Simulation summary

Crystal & Space group & System & Theory & Remark & Rigid ΔW$_{sep}$ per Sc atom (doped minus pure crystal) [eV] & Maximum traction under rigid separation (estimated at the r2SCAN peak-traction opening) [GPa] & Relative change in peak traction compared with the pure crystal, estimated at the r2SCAN peak opening [%] \\
\hline
MoSi2 & I4/mmm & cleavage through a sheet of Sc on Mo sites in the (001) plane, C11b structure, 2.44 Sc per nm² or 1 per 4 primitive cells of the plane, neutral cell, cut between atomic planes 1.33 Å apart, with Si outermost on both sides & r²SCAN+rVV10 on r²SCAN geometries & not checked against measurements & -1.20 & 33.4 & -8.0 \\